DFT results

Calculations on a Mo dopant on an In site (Mo_{In}) in cubic In2O3 (charge +1, spin 1, on the In site with 6 O at a mean 2.19 Å, about C2 symmetry, nucleus: In with 6 O at 2.13 to 2.26 Å, 3.38 Å from the atom with the most spin, mean of 2 alike) with r²SCAN on HSE06 geometries (remark: the isotropic part lacks core polarization) yield an isotropic ¹¹⁵In hyperfine coupling a of 137 MHz and an axial ¹¹⁵In hyperfine coupling b (A∥ = a + 2b) of 2.15 MHz.
With DD-PBE0 on HSE06 geometries, we obtain for P on In's site next to P on In's site in zinc-blende InP (F-43m) (charge -1, spin 1/2, about C1 symmetry, nucleus: In with 4 P at 2.55 to 2.58 Å, 3.83 Å from the atom with the most spin) (remark: this charge is never the stable one; the isotropic part lacks core polarization) an isotropic ¹¹⁵In hyperfine coupling a of 187 MHz and an axial ¹¹⁵In hyperfine coupling b (A∥ = a + 2b) of 5.43 MHz.